Q: What does PBEsol+SOC give for Mg3HfTiMnN6 (C2) (remark: doubtful: it includes the strain energy of another functional's geometry)?
A: The excess enthalpy over a mechanical mixture of C2/m Mg₃HfTi₂N₆ and C2/m Mg₃HfMn₂N₆ is 7.148 meV atom⁻¹.